| compound | space group | case | functional | remark | result |
|---|---|---|---|---|---|
| melt-quenched amorphous InGaZnO4 (quench rate 3 K/ps) | - | Ga atom (neighbours O at 1.80, 1.84 and 1.93 Å; H at 1.65 Å; nearest metal Zn at 3.05 Å; 1.65 Å from the defect) at an O vacancy holding one H (charge +1; as H on metal; the missing O was bonded to 1 In, 1 Ga and 2 Zn; nearest metals Ga at 1.9 Å, Zn at 2.1 Å, Zn at 2.5 Å, In at 2.6 Å and Ga at 3.5 Å) | LAK ΔSCF on r2SCAN geometries | not checked against measurements; a learned potential made the glass; without the cell's charged background, about 0.2 eV higher per unit of positive charge | core-level Ga 2p binding-energy shift (relative to its element's mean in the defect-free film) -0.04 eV |
| W(NtBu)2(NMe2)2 adsorbed on chlorinated monoclinic HfO2(-111), with 2.3 terminal Cl and 6.9 bridging Cl per nm² | - | non-dissociative adsorption, θ = 0.57 nm⁻² | r2SCAN+rVV10 | not checked against measurements | adsorption energy (negative if bound) -0.83 eV |
| H2 adsorbed on Ir(111) precovered with 7.8 F per nm² | - | 1.03 nm² cell | r2SCAN+rVV10//rev-vdW-DF2 | the same calculation in rev-vdW-DF2 missed its lab check on clean surfaces; an adsorbed state may be short-lived | adsorption energy (negative if bound) -0.96 eV |
| c-silicon | - | Al_Si–Al_Si center, charge -1, spin 1/2, about D3d symmetry, nucleus: Si with 4 Si at 2.35 to 2.36 Å, 5.86 Å from the atom with the most spin, mean of 6 alike | HSE06 | the isotropic part lacks core polarization | isotropic ²⁹Si hyperfine coupling a -7.23 MHz; axial ²⁹Si hyperfine coupling b (A∥ = a + 2b) -1.45 MHz |
| wurtzite gallium(III) nitride | - | Pt_Ga defect, Δμ_i = 0 for all elements, relative to the elemental phases | r2SCAN with HSE06 band edges | not checked against measurements | formation energy with Fermi level in mid gap 5.67 eV; most stable charge with Fermi level in mid gap 0.00 e |
| F_O defect in a-Ga-Zn-O (Ga/Zn = 1/5) | - | O site, d(O–Zn) = 1.90, 1.95, 1.99, 2.06 Å in the pristine structure | HSE06 (relaxed in HSE06) | a learned potential made the glass; not checked against measurements; one site in one model | reaction energy of filling the O vacancy (negative if favourable) (from ½F2, charge 0 when empty and +1 when filled, Fermi level at the conduction band minimum) -3.91 eV; reaction energy of filling the O vacancy (negative if favourable) (from ½F2, charge +2 when empty and +1 when filled, Fermi level at the conduction band minimum) -4.55 eV |
| gas-phase dissociation GeCl3(NHtBu)⁻ → GeCl3⁻ + NHtBu | - | - | ωB97M-V//ωB97X-D3(BJ) | not checked against measurements | dissociation energy at 0 K 0.88 eV |
| Rh | Fm-3m | Mg migration by the vacancy mechanism, path: the lowest for long-range travel, on Rh's site, paired with a vacancy of Rh | r²SCAN | the same calculation in PBEsol missed its lab check | migration volume (positive if pressure raises the barrier) 2.9 Å³; slope of the migration barrier with tensile biaxial strain in the (111) plane (minimum over orientations) -90 meV/%; slope of the migration barrier with tensile biaxial strain in the (111) plane (maximum over orientations) -57 meV/%; slope of the migration barrier with tensile strain under uniaxial stress along [100] (minimum over orientations) -131 meV/%; slope of the migration barrier with tensile strain under uniaxial stress along [100] (maximum over orientations) 53 meV/% |
| aqueous-phase [Al(C7H5O2)(H2O)5]2+ | - | octahedral, singlet, ligand bound by 1 carboxyl O; ligand, in any protonation state: benzoate | B3LYP-D4/C-PCM with no outer waters | - | bond length from Al to the ligand's carboxyl O 1.838 Å; shortest bond length from Al to water 1.889 Å; longest bond length from Al to water 1.939 Å |
| β-Si3N4(0001) with 6.0 NH2 and 6.0 NH per nm² | - | reaction N-H* + AlMe2(OiPr) → N-AlMe2* + iPrOH (first ligand exchange), 1.50 nm² cell | HSE06-D3(BJ)//r2SCAN+rVV10 | - | lowest unoccupied level of the slab (after the step, with any gaseous product gone, relative to vacuum) -0.90 eV |
| quartz (silicon dioxide) | #154 | As_Si–H_i center, charge -1, spin 1/2, about C1 symmetry, nucleus: O with 1 Si at 1.58 Å and 1 As at 1.92 Å, 1.92 Å from the atom with the most spin | HSE06 | this charge is never the stable one; the sign means little, as η is near 1 | quadrupole coupling eQVzz/h of ¹⁷O -3.54 MHz; field-gradient asymmetry η 0.92 |
| loss of one H atom from adsorbed CH3CH(CH3)NCHCHNC(CH3)CH3 to the Al/Co-terminated CoAl(110) surface, leaving CH3CH(CH3)NCHCHNC(CH2)CH3* and H* | - | - | optB88-vdW//rev-vdW-DF2 | the same calculation in rev-vdW-DF2 missed its lab check; the program warned about an electronic state | activation barrier from the adsorbed reactant 0.78 eV |
| adsorbed F2 on a bare α-Al2O3 (0001) surface | - | coverage 0.73 per nm², reacted: split into 2 × F (on Al), 1 F-F bond opened | HSE06-D3//r2SCAN+rVV10 | not checked against measurements; the gap nearly closes, so it's sensitive to the cell and method | reactive adsorption energy from the gas (negative if exothermic) -4.16 eV |
| anatase cell of 8 TiO2 units with 5 of its titanium atoms replaced by germanium | - | single SQS, zero stress, space group P2, ideal anatase axes with a ≤ b, single domain at 0 K and constant strain | LDA | the same calculation in r2SCAN+rVV10 missed its lab check | permittivity between fields of ±1 MV/cm (along b) 17.8; polarization induced by 1 MV/cm (along b, in the stiffer sense) 1.49 μC/cm²; energy density stored at 1 MV/cm (along b, in the stiffer sense) 0.74 J/cm³; polarization induced by 1 MV/cm (along b, in the softer sense) 1.49 μC/cm²; energy density stored at 1 MV/cm (along b, in the softer sense) 0.75 J/cm³ |
| SiGe (F-43m) with B on 3.7% of the Ge sites (8.7×10²⁰ cm⁻³) | - | ordered alloy, periodic array of neutral dopants, at the undoped r2SCAN lattice, no spin-orbit coupling | TASK on r2SCAN geometries | the same calculation in HSE06 missed its lab check | theoretical change in the band gap on doping (between the host-like band edges) -0.037 eV |
| Mo at the Cu Σ11 (113) symmetric tilt GB with [1-10] tilt axis (fcc) | - | ground-state solute position, one solute per 0.85 nm² of boundary | r²SCAN | - | shortest Mo-Cu distance from the solute 2.57 Å; Bader charge of the Mo solute 0.58 e; Hirshfeld magnetic moment of the Mo solute 0.63 μB; Voronoi volume of the Mo solute 12.8 Å³ |
| 2H-molybdenum(IV) sulfide | - | N_S defect, C_3v-symmetric center with charge 0, 2H host at measured lattice parameters | r²SCAN | - | mean distance from N to 3 Mo neighbours (for the defect's N) 2.006 Å; net spin moment 1 μB |
| single-electron reduction of the [IrCl3(H2O)3]⁺ cation to its neutral form in water | - | - | r2SCAN-D4/SMD//B3LYP-D4 with 12 explicit outer waters | the method's mean absolute error on like measurements is 0.30 V | standard reduction potential vs SHE 1.18 V |
| ordered Hf0.5Zr0.5O2 | #7 | N_O–V_O center, polar orthorhombic phase, Hf and Zr in alternate (001) planes, charge 0, spin 1/2, on the O site with 1 Hf and 2 Zr at a mean 2.11 Å and the O site with 2 Hf and 2 Zr at a mean 2.19 Å, about C1 symmetry, nucleus: O with 2 Zr at 2.14 to 2.16 Å and 2 Hf at 2.14 to 2.28 Å, 2.16 Å from the atom with the most spin | HSE06 | - | net p spin on the atom (in its PAW sphere) 0.009 electrons |
| gaseous AsH2(OH) | - | name: hydroxyarsine | binary-encounter-Bethe (BEB) theory on Hartree-Fock orbitals with an ωB97M-V threshold | not checked against measurements | peak total electron-impact ionization cross section 6.09 Å²; electron energy at the peak of the ionization cross section 72 eV |
| pyrrole adsorbed on bare RuAl(110) | - | non-dissociative adsorption, θ = 1.00 nm⁻² | vdW-DF2 | - | shortest bond from adsorbate C to surface Ru 2.26 Å |
| gaseous AlF(OH)2⁺ | - | doublet, cation of: fluorodihydroxoaluminium | ωB97X-D3(BJ) | - | Hirshfeld charge on the Al atom 1.03 e; Hirshfeld charge on the F atom -0.23 e; Hirshfeld charge on each hydroxo ligand 0.10 e; Hirshfeld spin population on the Al atom 0.01; Hirshfeld spin population on the F atom 0.00; Hirshfeld spin population on each hydroxo ligand 0.50 |
| clean ruthenium (0001) surface | - | reaction Ru(tmm)(CO)3 → C7H5O3Ru* + H* (by C-H scission; Ru(tmm)(CO)3 = tricarbonyl(trimethylenemethane)ruthenium) at a full inhibitor layer of 1-hexyne (bound by BuCCH → C6H9* + ½ H2; 6.3 per nm²), less one molecule per cell,, surface cell area 1.57 nm², p = 10 Pa | transition-state theory on optB88-vdW//r2SCAN+rVV10 | not checked against measurements; with estimated vibrations | Arrhenius activation energy of the reaction from the adsorbed state (250 °C) 2.70 eV; log10 of the rate constant of the reaction from the adsorbed state in s⁻¹ (250 °C) -13.5; log10 of the reverse rate constant in s⁻¹ (250 °C) 10.7; log10 of the reaction probability per collision (250 °C) -26.7 |
| hydroxylated m-ZrO2(-111) (4.5 μ-OH per nm²) | - | band of the rock of CH3 bonded to Si (mixed with the antisymmetric Si-C stretch of CH3 bonded to Si; the 3rd highest in wavenumber of 3 such; 2 modes per cell) at the reacting site after the step O-H* + SiMe3(NMe2) → O-SiMe3* + HNMe2, 1.3 nm² surface cell | PBEsol | not checked against measurements; the product may have lower forms | infrared intensity (per cell, field normal to the surface) 0.1 km/mol |